DFT results

crystal & case & theory & remark & thermochemical threshold energy at 0 K [eV] \\
\hline
the gas-phase dissociative ionization e⁻ + SnCl3(OCH2CF3) → SnCl3⁺ + OCH2CF3 + 2 e⁻ & - & ωB97M-V//ωB97X-D3(BJ) & not checked against measurements & 11.81 \\
gas-phase dissociative ionization e⁻ + HfMeCl2 → HfCl2⁺ + CH3 + 2 e⁻ & - & ωB97M-V//ωB97X-D3(BJ) & not checked against measurements & 10.70 \\
electron-induced dipolar dissociation of gaseous C3H6 into H⁻ and CH3CCH2⁺ & parent molecule: propene & ωB97M-V//ωB97X-D3(BJ) & not checked against measurements & 11.14 \\
gas-phase dissociative electron attachment e⁻ + SiMe3(nPr) → SiMe3 + nPr⁻ & - & ωB97M-V//ωB97X-D3(BJ) & not checked against measurements & 3.94 \\
gas-phase ion-pair formation e⁻ + AlH(OiPr) → Al(OiPr)⁺ + H⁻ + e⁻ & - & ωB97M-V//ωB97X-D3(BJ) & not checked against measurements & 9.19 \\
gas-phase dissociative ionization e⁻ + ZrCpBr3 → ZrCpBr2⁺ + Br + 2 e⁻ & - & PBE0-D3(BJ)//ωB97X-D3(BJ) & not checked against measurements & 10.84 \\
GaH⁺ + NH3 + 2e⁻ channel in electron ionization of gas-phase GaH(NH3) & - & ωB97M-V//ωB97X-D3(BJ) & not checked against measurements & 8.82 \\
gas-phase dissociative ionization e⁻ + Mo(NtBu)F → Mo(NtBu)⁺ + F + 2 e⁻ & - & r²SCAN-D4//ωB97X-D3(BJ) & not checked against measurements & 12.18 \\
electron-impact fragmentation of InH3(OH2) gas into the anion InH3⁻ and the cation H2O⁺ & - & ωB97M-V//ωB97X-D3(BJ) & not checked against measurements & 12.40 \\
the gas-phase ion-pair formation e⁻ + MoCl5(OH) → MoCl4(OH)⁺ + Cl⁻ + e⁻ & - & PBE0-D3(BJ)//ωB97X-D3(BJ) & not checked against measurements & 6.75 \\
gas-phase DEA reaction SbF2Br + e⁻ → SbFBr + F⁻ & - & r²SCAN-D4//ωB97X-D3(BJ) & not checked against measurements & 1.47 \\
gas-phase dipolar dissociation SnCl3(O2CH) + e⁻ → SnCl3⁻ + O2CH⁺ (rearranged) + e⁻ & - & r²SCAN-D4//ωB97X-D3(BJ) & not checked against measurements & 7.11 \\
Fe(CO) + H⁺ + 2e⁻ channel in the electron ionization of gas-phase FeH(CO) & - & CCSD(T)//ωB97X-D3(BJ) & not checked against measurements; a ground state's spin is unsure & 16.83 \\
the gas-phase ion-pair formation e⁻ + Hf(OMe)3 → Hf(OMe)2⁺ + OCH3⁻ + e⁻ & - & PBE0-D3(BJ)//ωB97X-D3(BJ) & not checked against measurements & 9.48 \\
dissociative attachment of a free electron to AsF4 (gas phase, products AsF3⁻ and F) & - & r²SCAN-D4//ωB97X-D3(BJ) & not checked against measurements & 1.00 \\
electron-induced dipolar dissociation of gaseous FSO3H into F⁻ and SO2(OH)⁺ & parent molecule: fluorosulfonic acid & PBE0-D3(BJ)//ωB97X-D3(BJ) & not checked against measurements & 10.83 \\
dissociative attachment of a free electron to GaCl2(OCH2CF3) (gas phase, products GaCl(OCH2CF3)⁻ and Cl) & - & ωB97M-V//ωB97X-D3(BJ) & not checked against measurements & 1.03 \\
gas-phase dissociative ionization e⁻ + GaMe2I → GaMe2 + I⁺ + 2 e⁻ & - & PBE0-D3(BJ)//ωB97X-D3(BJ) & not checked against measurements & 13.80 \\
gas-phase dissociative electron attachment e⁻ + TiCpH3 → TiH3 + Cp⁻ & - & PBE0-D3(BJ)//ωB97X-D3(BJ) & not checked against measurements & 2.14 \\
dissociative attachment of a free electron to HfCl3(NH2) (gas phase, products HfCl2(NH2)⁻ and Cl) & - & r²SCAN-D4//ωB97X-D3(BJ) & not checked against measurements & 4.53 \\
dissociative attachment of a free electron to CH2CHO (gas phase, products CHCHO⁻ and H) & parent molecule: vinoxy radical & B2GP-PLYP-D3(BJ)//ωB97X-D3(BJ) & not checked against measurements & 2.86 \\
the gas-phase dissociative ionization e⁻ + Bi(OMe)2 → Bi(OMe)⁺ + OCH3 + 2 e⁻ & - & PBE0-D3(BJ)//ωB97X-D3(BJ) & not checked against measurements & 9.70 \\
gas-phase dissociative ionization e⁻ + YMe2(OH) → YMe2 + OH⁺ + 2 e⁻ & - & r²SCAN-D4//ωB97X-D3(BJ) & not checked against measurements & 18.23 \\
the gas-phase dissociative electron attachment e⁻ + C2H3 → CH2C + H⁻ & parent molecule: vinyl radical & CCSD(T)//ωB97X-D3(BJ) & not checked against measurements & 2.62 \\